[r²SCAN] orthorhombic Hf2Zr2TiN5 in Immm: near-Fermi-level density of states (DOS, window half-width ≈ 0.2 eV) = 0.329 states/eV per atom
[GGA-PBE] PtPd3CuAl3 in P4mm, -1.2% biaxial strain in the (100) plane: near-Fermi-level density of states (DOS, window half-width ≈ 0.2 eV) = 0.351 states/eV per atom, average in-plane normal stress (+ tensile, − compressive) = -0.326 GPa
[r²SCAN] orthorhombic NbWO4 in Cmmm, +1.6% uniaxial strain along [010]: near-Fermi-level density of states (DOS, window half-width ≈ 0.2 eV) = 0.458 states/eV per atom
[r²SCAN] tetragonal RuCoAl2 in P4/mmm, at 9 GPa: near-Fermi-level density of states (DOS, window half-width ≈ 0.2 eV) = 0.418 states/eV per atom, average Fermi velocity = 5.068 10⁵ m/s
[GGA-PBEsol] monoclinic Fe2Pt3Ni in P2/m, +1.5% shear strain between [001] and [010]: near-Fermi-level density of states (DOS, window half-width ≈ 0.2 eV) = 0.969 states/eV per atom, spin polarization near the Fermi level = -54.57 %, largest single-site spin moment (m_max) = 3.031 Bohr magnetons
[WC] tetragonal AuAsO2 in P4mm (remark: doubtful: the average over energy may be far from the value at the Fermi level itself, and can even change the other way): near-Fermi-level density of states (DOS, window half-width ≈ 0.2 eV) = 0.244 states/eV per atom
[GGA-PBEsol] IrNiSi2 in Pmm2, +1% biaxial strain in the (001) plane: near-Fermi-level density of states (DOS, window half-width ≈ 0.2 eV) = 0.291 states/eV per atom, average Fermi velocity = 5.372 10⁵ m/s, ΔE vs. the undeformed cell = 2.539 meV per atom, average in-plane normal stress (+ tensile, − compressive) = 3.464 GPa
[r²SCAN] Nb2CAs MAX phase in P63/mmc, +2.4% biaxial strain in the (0001) plane, other dimensions held: near-Fermi-level density of states (DOS, window half-width ≈ 0.2 eV) = 0.328 states/eV per atom, ΔE vs. the undeformed cell = 23.28 meV per atom, average in-plane normal stress (+ tensile, − compressive) = 10.34 GPa
[LDA] delta-TiH2 in Fm-3m: near-Fermi-level density of states (DOS, window half-width ≈ 0.2 eV) = 0.588 states/eV per atom, average Fermi velocity = 1.895 10⁵ m/s
[GGA-PBE] D022 NbNi3: near-Fermi-level density of states (DOS, window half-width ≈ 0.2 eV) = 0.417 states/eV per atom, average Fermi velocity = 4.032 10⁵ m/s
[r²SCAN] RuPd2NiGe2 in P-4m2, +1% biaxial strain in the (001) plane: near-Fermi-level density of states (DOS, window half-width ≈ 0.2 eV) = 0.698 states/eV per atom, ΔE vs. the undeformed cell = 1.372 meV per atom, average in-plane normal stress (+ tensile, − compressive) = 1.579 GPa
[GGA-PBE] trigonal CrNiSe2 in P-3m1, +1.6% uniaxial strain along [1-100], other dimensions held: near-Fermi-level density of states (DOS, window half-width ≈ 0.2 eV) = 0.609 states/eV per atom, spin polarization near the Fermi level = 53.90 %, largest single-site spin moment (m_max) = 2.806 Bohr magnetons